Calculated properties

tetragonal Nb3Be2 [P4/mbm, No. 127]
functional: r²SCAN
average Bader volume of Nb: 17.2 Å^3
average Bader volume of Be: 8.4 Å^3

tetragonal Ru4AlGe3 [P4/mmm, No. 123]
functional: r²SCAN
unscreened intraband plasma energy: 6.20 eV
solar absorptance at zero transmittance: 44 %
luminous transmittance of a 10 nm thick film: 29 %
⟨ε_2^inter⟩ (800–2500 nm): 8.1

monoclinic BaAgCrSe3 [P2_1/m, No. 11]
functional: r²SCAN
elastic constant C44: 29.4 GPa
elastic constant C55: 21.2 GPa
elastic constant C66: 38.1 GPa
elastic constant C15: -6.2 GPa
elastic constant C25: -3.2 GPa
elastic constant C35: 8.8 GPa

monoclinic SrAg2TeO6 [P2_1/c, No. 14]
functional: r²SCAN shifted to the HSE06 gap
calculated absorption onset relative to the band gap: 0.06 eV
direct optical absorption onset E_onset at 10 μm⁻¹: 1.74 eV
ideal PCE at 0.5 μm absorber thickness (direct transitions only): 27.2 %